InMe3 adsorbed on Si0.5Ge0.5(100), with OH on each dimer's Si and H on its Ge, on alternate sides of the row, molecular adsorption, coverage 0.82 nm⁻² by HSE06-D3//r²SCAN+rVV10 (remark: not checked against measurements; one random arrangement of the alloy; at best metastable, as a reacted form is lower in r2SCAN+rVV10) -> adsorption energy, defined as E(adsorbate/surface) − E(surface) − E(free adsorbate) -1.10 eV
CoCp(CO)2 adsorbed on bare RuAl(110), coverage 1.00 per nm², intact by rev-vdW-DF2 (remark: the same calculation in r2SCAN+rVV10 missed its lab check) -> adsorption energy, defined as E(adsorbate/surface) − E(surface) − E(free adsorbate) -3.45 eV
SiH2(NEt2)2 adsorbed on bare monoclinic HfO2(-111), molecular adsorption, coverage 0.57 nm⁻² by ωB97M-V//r²SCAN+rVV10 (remark: not checked against measurements) -> adsorption energy, defined as E(adsorbate/surface) − E(surface) − E(free adsorbate) -2.19 eV
atomic F adsorbed on GaAs(100)-(2×2), ending in As-S pairs, 0.78/nm² coverage by RPBE-D3//r²SCAN+rVV10 (remark: not checked against measurements; a bond of the surface opens) -> adsorption energy, defined as E(adsorbate/surface) − E(surface) − E(free adsorbate) -3.05 eV, Ead referenced to 0.5 F2 -2.07 eV
Hhfac adsorbed on Ru(0001), Hhfac: hexafluoroacetylacetone (enol) by optB88-vdW//rev-vdW-DF2 (remark: the same calculation in rev-vdW-DF2 missed its lab check) -> energy of adsorption (negative = exothermic) -2.29 eV, E_form using H2O, CH4, HF and H2 gases as references 7.25 eV
N2 on Si-terminated h-MoSi2(10-11) by RPBE//rev-vdW-DF2 (remark: the same calculation in rev-vdW-DF2 missed its lab check; the surface itself rearranges) -> energy of adsorption (negative = exothermic) 0.52 eV, formation energy with NH3(g) and H2(g) as reference states 2.13 eV
IrF6 on Al-precovered Ir(211) (3.7 Al/nm²), surface cell area 1.09 nm² by r²SCAN+rVV10//rev-vdW-DF2 (remark: the same calculation in rev-vdW-DF2 missed its lab check on clean surfaces; the surface itself rearranges; it may split as it lands) -> energy of adsorption (negative = exothermic) -6.23 eV
H2O2/TiN(100), clean surface, molecular adsorption, coverage 0.86 nm⁻² by r²SCAN+rVV10 (remark: this method missed its lab check; at best metastable, as a reacted form is lower in r2SCAN+rVV10) -> adsorption energy, defined as E(adsorbate/surface) − E(surface) − E(free adsorbate) -0.97 eV
rhodium acetylacetonate Rh(acac)3 on rhodium (111) precovered with hydrogen at 5.1 atoms/nm², 1.57 nm² cell, acac: acetylacetonate by RPBE//rev-vdW-DF2 (remark: the same calculation in rev-vdW-DF2 missed its lab check on clean surfaces) -> energy of adsorption (negative = exothermic) 1.75 eV, ΔE_ads relative to the clean surface (positive = weaker adsorption) 0.20 eV
HBr on amorphous Si3N4 (4.3 NH2 and 4.3 NH per nm²), molecular adsorption, coverage 0.86 nm⁻² by r²SCAN+rVV10 (remark: not checked against measurements; one small patch, and a learned potential made the glass; the surface is metastable, as it has a lower form; at best metastable, as a reacted form is lower in r2SCAN+rVV10) -> adsorption energy, defined as E(adsorbate/surface) − E(surface) − E(free adsorbate) -0.33 eV
CF4 adsorbed on hydroxylated monoclinic ZrO2(-111), with 4.5 bridging OH per nm², coverage 0.75 per nm², intact by r²SCAN+rVV10 (remark: not checked against measurements) -> adsorption energy, defined as E(adsorbate/surface) − E(surface) − E(free adsorbate) -0.38 eV
BH3 on B-precovered Mo(110) (23.2 B/nm²), surface cell area 1.12 nm² by r²SCAN+rVV10//rev-vdW-DF2 (remark: the same calculation in rev-vdW-DF2 missed its lab check on clean surfaces) -> energy of adsorption (negative = exothermic) -2.09 eV, ΔE_ads relative to the clean surface (positive = weaker adsorption) 1.09 eV
H2S/NiO(100), clean surface, molecular adsorption, coverage 0.73 nm⁻² by HSE06-D3//r²SCAN+rVV10 (remark: not checked against measurements; no Hubbard U) -> adsorption energy, defined as E(adsorbate/surface) − E(surface) − E(free adsorbate) -0.61 eV
trimethylsiloxy-functionalized α-cristobalite SiO2(101) (2.4 OSiMe3 and 2.4 OH per nm²) with adsorbed Cr(CO)6, molecular adsorption, coverage 0.61 nm⁻² by ωB97M-V//r²SCAN+rVV10 (remark: not checked against measurements; one of several forms of this termination) -> adsorption energy, defined as E(adsorbate/surface) − E(surface) − E(free adsorbate) -0.50 eV
C2H2 adsorbate on the Al/Co-terminated CoAl(110) facet by RPBE//rev-vdW-DF2 (remark: the same calculation in rev-vdW-DF2 missed its lab check) -> energy of adsorption (negative = exothermic) -2.31 eV, formation energy with CH4(g) and H2(g) as reference states 2.22 eV
Zr(NMe2)4 adsorbed on 4H-SiC(0001), with one OH on each top Si atom, molecular adsorption, coverage 1.02 nm⁻² by RPBE-D3//r²SCAN+rVV10 (remark: not checked against measurements; an idealized termination; at best metastable, as a reacted form is lower in r2SCAN+rVV10) -> adsorption energy, defined as E(adsorbate/surface) − E(surface) − E(free adsorbate) -0.80 eV
SiCl4 adsorbed on fluorinated wurtzite ZnO(10-10), with 11.9 F per nm², coverage 0.75 per nm², intact by rev-vdW-DF2//r²SCAN+rVV10 (remark: not checked against measurements; the surface is metastable, as it has a lower form; at best metastable, as a reacted form is lower in r2SCAN+rVV10) -> adsorption energy, defined as E(adsorbate/surface) − E(surface) − E(free adsorbate) -0.37 eV
CF3COOH(ads) on clean W(110), molecular adsorption, coverage 0.88 nm⁻² by r²SCAN+rVV10 (remark: this method missed its lab check) -> adsorption energy, defined as E(adsorbate/surface) − E(surface) − E(free adsorbate) -2.50 eV
Hdmap adsorbed on Cu(111), Hdmap: 1-dimethylamino-2-propanol by optB88-vdW//rev-vdW-DF2 (remark: the same calculation in rev-vdW-DF2 missed its lab check) -> energy of adsorption (negative = exothermic) -0.94 eV, E_form using CH4, H2O, NH3 and H2 gases as references 3.55 eV
CH3 adsorbate on CoSi2(111), Si-terminated by rev-vdW-DF2 (remark: this method missed its lab check) -> energy of adsorption (negative = exothermic) -2.35 eV, formation energy with CH4(g) and H2(g) as reference states 0.11 eV
HfCl4/Cu2O(111), clean surface, molecular adsorption, coverage 0.81 nm⁻² by r²SCAN+rVV10 (remark: not checked against measurements; partly dissociated, with a bond stretched by over 18%; the gap nearly closes, so it's sensitive to the cell and method; a bond of the surface opens) -> adsorption energy, defined as E(adsorbate/surface) − E(surface) − E(free adsorbate) -3.86 eV
Mo(CO)6/Si(110):H, with each top-layer Si bonded to a single H, molecular adsorption, coverage 0.80 nm⁻² by ωB97M-V//r²SCAN+rVV10 (remark: not checked against measurements) -> adsorption energy, defined as E(adsorbate/surface) − E(surface) − E(free adsorbate) -0.39 eV
1,3-diisopropyltriazene adsorbed on hydroxylated α-Al2O3(0001), with 15.3 bridging OH per nm², coverage 0.73 per nm², intact by RPBE-D3//r²SCAN+rVV10 (remark: not checked against measurements) -> adsorption energy, defined as E(adsorbate/surface) − E(surface) − E(free adsorbate) -1.13 eV
hexafluoroacetylacetone (enol) adsorbed on bare AlN(10-10), molecular adsorption, coverage 1.08 nm⁻² by HSE06-D3//r²SCAN+rVV10 (remark: not checked against measurements; at best metastable, as a reacted form is lower in r2SCAN+rVV10) -> adsorption energy, defined as E(adsorbate/surface) − E(surface) − E(free adsorbate) -3.51 eV